According to PBEsol, orthorhombic YRhGe(110) (space group Pnma) (9.1 Å thin film) (remark: doubtful: the cells may differ in a second way, such as a distortion that only some of them made, so their differences needn't come from the stated change) has a density of states N(E) averaged over approximately EF ± 0.2 eV of 0.747 states/eV per atom. At the vdW-DF3-opt2 level, monoclinic La3Au2As4 (space group C2/m) shows a density of states N(E) averaged over approximately EF ± 0.2 eV of 0.318 states/eV per atom. At the BLYP level, the (110) surface of TiNb2Mo (space group F-43m) (4.5 Å film) shows a density of states N(E) averaged over approximately EF ± 0.2 eV of 1.527 states/eV per atom. According to r2SCAN, a film, in (100) orientation, of TiCo4Ge6 (~9 Å thick, indexed on the ordered crystal's axes) has a density of states N(E) averaged over approximately EF ± 0.2 eV of 0.408 states/eV per atom, a spin polarization around the Fermi energy of 8.60 % and a largest atomic spin magnetic moment of 1.682 Bohr magnetons. According to LDA, orthorhombic Ti2AlO5(001) (space group Cmcm) (14.5 Å thin film) has a density of states N(E) averaged over approximately EF ± 0.2 eV of 0.577 states/eV per atom. According to r2SCAN+D3(BJ)-ATM, the (010) surface of CuP4 (space group P21/c) (9.7 Å film) (remark: doubtful) has a density of states N(E) averaged over approximately EF ± 0.2 eV of 0.329 states/eV per atom. At the r2SCAN level, rhombohedral Pt2AgB (space group R3m) shows a density of states N(E) averaged over approximately EF ± 0.2 eV of 0.222 states/eV per atom and a mean carrier speed at the Fermi energy of 7.380 10⁵ m/s. According to optB88-vdW, monoclinic YScMn2CSi2(010) (space group Cm) (5.5 Å thin film) has a density of states N(E) averaged over approximately EF ± 0.2 eV of 0.822 states/eV per atom, a spin polarization around the Fermi energy of 1.40 % and a largest atomic spin magnetic moment of 2.624 Bohr magnetons. At the PBEsol level, a film, in (10-10) orientation, of Sr6Pt2Pd (~13 Å thick, indexed on the ordered crystal's axes) (remark: doubtful) shows a density of states N(E) averaged over approximately EF ± 0.2 eV of 0.459 states/eV per atom. At the PBEsol level, orthorhombic Au2GeSb(001) (space group Pmmn) (14.8 Å thin film) (remark: doubtful) shows a density of states N(E) averaged over approximately EF ± 0.2 eV of 0.398 states/eV per atom. At the HSE06 level, a (100) film of PtPdZn4 (about 8 Å thick (on the ordered crystal's own axes), with Mg for the outermost Zn) shows a density of states N(E) averaged over approximately EF ± 0.2 eV of 0.256 states/eV per atom. According to PBEsol, tetragonal ScZr4Ru5(110) (space group P4/mmm) (6.8 Å thin film) has a density of states N(E) averaged over approximately EF ± 0.2 eV of 1.005 states/eV per atom. At the HSE06 level, monoclinic Hf3PTe3(010) (space group P2_1/m) (5.7 Å thin film) shows a density of states N(E) averaged over approximately EF ± 0.2 eV of 0.260 states/eV per atom. At the r2SCAN level, tetragonal Zr5RhZn4(110) (space group P4/mmm) (9.4 Å thin film) shows a density of states N(E) averaged over approximately EF ± 0.2 eV of 0.856 states/eV per atom. At the HSE06 level, tetragonal MgIr2O6(001) (space group P4_2/mnm) (18.5 Å thin film) shows a density of states N(E) averaged over approximately EF ± 0.2 eV of 0.352 states/eV per atom. At the r2SCAN level, a film, in (100) orientation, of iron digermanide (FeGe2) (approx. thickness 9 Å, Sn instead of the outermost Ge) shows a density of states N(E) averaged over approximately EF ± 0.2 eV of 0.549 states/eV per atom, a spin polarization around the Fermi energy of -28.00 % and a largest atomic spin magnetic moment of 2.388 Bohr magnetons. At the HSE12s level, orthorhombic YB2C(100) (space group Pbam) (10.0 Å thin film) shows a density of states N(E) averaged over approximately EF ± 0.2 eV of 0.173 states/eV per atom. At the BEEF-vdW level, hexagonal FeCo4Pt (space group P6/mmm) shows a density of states N(E) averaged over approximately EF ± 0.2 eV of 0.813 states/eV per atom, a spin polarization around the Fermi energy of -69.25 % and a largest atomic spin magnetic moment of 2.663 Bohr magnetons. According to mBEEF, tetragonal MgY2Se3 (space group I4/mmm) has a density of states N(E) averaged over approximately EF ± 0.2 eV of 0.286 states/eV per atom. According to r2SCAN, tetragonal cesium superoxide(001) (7.1 Å thin film) has a density of states N(E) averaged over approximately EF ± 0.2 eV of 2.395 states/eV per atom. At the HSE12s level, α-molybdenum monoboride shows a density of states N(E) averaged over approximately EF ± 0.2 eV of 0.276 states/eV per atom. At the PBEsol level, orthorhombic TaNb2Mo3 (space group Amm2) shows a density of states N(E) averaged over approximately EF ± 0.2 eV of 0.632 states/eV per atom. According to LDA, monoclinic AgGa2Al3(010) (space group C2/m) (13.0 Å thin film) has a density of states N(E) averaged over approximately EF ± 0.2 eV of 0.356 states/eV per atom. At the PBEsol level, the (001) surface of Zr4Al (space group I4/m) (4.2 Å film) shows a density of states N(E) averaged over approximately EF ± 0.2 eV of 1.256 states/eV per atom. At the WC level, monoclinic Y2Nb2C3(110) (space group C2/m) (9.7 Å thin film) shows a density of states N(E) averaged over approximately EF ± 0.2 eV of 0.521 states/eV per atom. According to vdW-DF, a film, in (110) orientation, of La2Sc (approximately 10 Å thick) has a density of states N(E) averaged over approximately EF ± 0.2 eV of 2.117 states/eV per atom. According to r2SCAN, the (100) surface of Y2RhAl4Ge2 (space group I4/mmm) (4.2 Å film) has a density of states N(E) averaged over approximately EF ± 0.2 eV of 0.449 states/eV per atom. According to r2SCAN, cubic VWCr2(110) (space group Fm-3m) (4.2 Å thin film) has a density of states N(E) averaged over approximately EF ± 0.2 eV of 1.532 states/eV per atom. At the r2SCAN level, tetragonal Sc4NbCo5 (space group P4/mmm) shows a density of states N(E) averaged over approximately EF ± 0.2 eV of 0.446 states/eV per atom, a spin polarization around the Fermi energy of 51.46 % and a largest atomic spin magnetic moment of 1.332 Bohr magnetons. According to LDA, a film, in (10-10) orientation, of Hf3RhPd2Al3 (ca. 12 Å thick, in the ordered crystal's own setting, outermost Pd sites occupied by Pt) has a density of states N(E) averaged over approximately EF ± 0.2 eV of 0.733 states/eV per atom. At the r2SCAN level, tetragonal Zr4AuAg (space group P4/mmm) shows a density of states N(E) averaged over approximately EF ± 0.2 eV of 0.488 states/eV per atom. At the PBEsol level, tetragonal Sc5MnCu4(110) (space group P4/mmm) (6.7 Å thin film) shows a density of states N(E) averaged over approximately EF ± 0.2 eV of 1.094 states/eV per atom and a largest atomic spin magnetic moment of 2.746 Bohr magnetons.